DFT results

Compound & Case & Functional & Remark & Result \\
\hline
rocksalt-structured AlN with substitutional Sc at a cation fraction of 33.3% & stress-free, one quasi-random Al32Sc16N48 cell & HSE06 on r2SCAN+rVV10 geometries & not checked against measurements & highest filled level relative to the wurtzite phase's (aligned at the anions) 1.14 eV; lowest empty level relative to the wurtzite phase's (aligned at the anions) -0.75 eV \\
HMe-amd adsorbed on Si-terminated IrSi(011) (axes b < a < c) & HMe-amd: N,N'-dimethylacetamidine & optB88-vdW//rev-vdW-DF2 & the same calculation in rev-vdW-DF2 missed its lab check on binding energies & harmonic free energy of adsorption at 10 Pa (200 °C) -0.82 eV; harmonic free energy of adsorption at 10 Pa (300 °C) -0.55 eV; harmonic free energy of adsorption at 10 Pa (400 °C) -0.27 eV \\
low-cristobalite SiO$_2$(101) (single-silanol coverage: 4.9 nm⁻²) & band of the bend of CH bonded to two C and Ru (mixed with the C-C stretch of CH bonded to two C and Ru; the 3rd highest in wavenumber of 5 such; 2 modes per cell) at the reacting site after the step O-H* + Ru(EtCp)(dmpd) → O-Ru(EtCp)* + Hdmpd (dmpd = 2,4-dimethylpentadienyl), 1.6 nm² cell & GGA-PBEsol & such values missed their lab check in r2SCAN+rVV10; the product may have lower forms & harmonic wavenumber (intensity-weighted mean) 1178 cm-1 \\
gas-phase dissociative electron attachment e⁻ + InMe(OMe) → InMe⁻ + OCH3 & - & ωB97M-V//ωB97X-D3(BJ) & not checked against measurements & thermochemical threshold energy at 0 K 1.69 eV \\
amorphous Si$_{36}$N$_{22}$C$_{28}$H$_{54}$ (SiCN:H, [H] = 39 at.%) & one NO molecule, at one cell's bottleneck, centred 1.97 Å from the nearest atom of the undisturbed glass, closest contact N to H 2.09 Å, at the transition state & r2SCAN+rVV10 & the glass is a bond-switching model; the search can miss sites where the gas takes an electron or reacts & harmonic wavenumber of the guest with the glass held still (highest mode) 1950 cm-1; harmonic wavenumber of the guest with the glass held still (2nd highest mode) 220 cm-1; harmonic wavenumber of the guest with the glass held still (3rd highest mode) 170 cm-1; harmonic wavenumber of the guest with the glass held still (4th highest mode) 160 cm-1; harmonic wavenumber of the guest with the glass held still (5th highest mode) 120 cm-1 \\
amorphous InGaZnO4 & Zn atom (bonded to 4 O and 1 H; to 4 O without the defect; 1.72 Å from the defect) at an O vacancy holding two H (charge 0; as two H on metals; the missing O was bonded to 1 Ga and 3 Zn; nearest metals Zn at 1.7 Å, Zn at 1.9 Å, Zn at 2.5 Å, Ga at 3.1 Å and In at 3.4 Å) & HSE06 on r2SCAN geometries & such values missed their lab check; a learned potential made the glass & quadrupole coupling C_Q of ⁶⁷Zn 22.1 MHz \\
clean tungsten (110) surface & reaction Si(nBu)(OH)3 → Si(nBu)(OH)2* + OH* (Si(nBu)(OH)3 = butyltrihydroxysilane), 1.13 nm² cell, gas at 10 Pa & transition-state theory on r2SCAN+rVV10 & this method missed its lab check on sticking probabilities; the adsorbed molecule has a nearly broken bond & Arrhenius activation energy of the reaction from the adsorbed state (250 °C) 0.16 eV; log10 of the prefactor of the reaction from the adsorbed state in s⁻¹ (250 °C) 13.4; log10 of the rate constant of the reaction from the adsorbed state in s⁻¹ (250 °C) 11.9; log10 of the forward rate per site in s⁻¹, ignoring the reverse reaction (250 °C) 4.3 \\
4H-SiC(11$\bar{2}$0)/SiO$_2$ interface structure & mean line of the regular O atoms inside the amorphous SiO2 in a stack & HSE06 ΔSCF & one small model of the interface & core-level O 1s binding energy (from the valence band maximum of 4H-SiC, calibrated to one measured line) 530.80 eV \\
H-covered Si$_{0.5}$Ge$_{0.5}$(100) surface (2×1, 1 H on each dimer atom) & etch step (*Ge)(*GeH)(*Si)Si(OH) + H2O(g) → (*Ge)(*GeH)Si(OH)2 + *SiH (H2O breaking the Si-Si back bond), at the Si that starts bonded to O at 1.66, Si at 2.36, Ge at 2.40 and Ge at 2.47 Å, whose 2.36 Å bond breaks, 1.22 nm² cell & RPBE//r2SCAN+rVV10 & r2SCAN+rVV10 missed its lab check on barriers; one random arrangement of the alloy & activation barrier (from the adsorbed state) 1.70 eV; transition-state energy (relative to the separated reactants) 1.54 eV; reverse barrier 1.52 eV \\
SiH$_2$Cl$_2$_ad → SiHCl$_2$_ad + H_ad on TiSi$_2$(021) (C49 phase, Si termination, axes b > c > a) & - & harmonic transition-state theory on RPBE//rev-vdW-DF2 & no saddle was found on the path; the reactant is unbound in this method, so this means little & log10 of the forward rate constant in s⁻¹ (200 °C) 10.2; log10 of the forward rate constant in s⁻¹ (300 °C) 10.6; log10 of the forward rate constant in s⁻¹ (400 °C) 11.0 \\
gaseous ZrCp(NH2)2 & name: diamido(cyclopentadienyl)zirconium & binary-encounter-Bethe (BEB) theory on Hartree-Fock orbitals with an ωB97M-V threshold & not checked against measurements; Hartree-Fock's electronic state may differ from DFT's & peak total electron-impact ionization cross section 21.1 Å²; electron energy at the peak of the ionization cross section 72 eV \\
NH$_3$* → NH$_2$* + H* on Ir(111) precovered with 13.6 F/nm² & 1.03 nm² cell & r2SCAN+rVV10//rev-vdW-DF2 & not checked against measurements & reaction energy (each species adsorbed separately) 1.46 eV \\